Computed values

rhombohedral ScCuOTe [R$\bar{3}$m, No. 166]
functional: PBEsol
computed band gap: 0.00 eV

MnPt2Al [Cmmm], +1% biaxial strain in the (010) plane
functional: r²SCAN
remark: not the ground state
net moment: 1.12 μB/atom

rhombohedral BeHg$_2$Zn$_2$Se$_5$ (beryllium mercury zinc selenide) [R3m, No. 160]
functional: PBEsol
shear modulus (Hill average): 21.41 GPa
Young's modulus (Hill average): 57.27 GPa
elastic constant C11: 81.52 GPa
elastic constant C12: 43.14 GPa
elastic constant C13: 41.93 GPa
elastic constant C33: 119.2 GPa

tetragonal CuBiTe$_2$ (copper bismuth telluride) [I$\bar{4}$2d, No. 122]
functional: PBEsol+D3(BJ)
remark: doubtful: it includes the strain energy of another functional's geometry
energy of formation: 0.14 eV/atom
measured: CuBiTe2 (phase not stated): formation enthalpy -61.3 kJ/mol (298 K, EMF)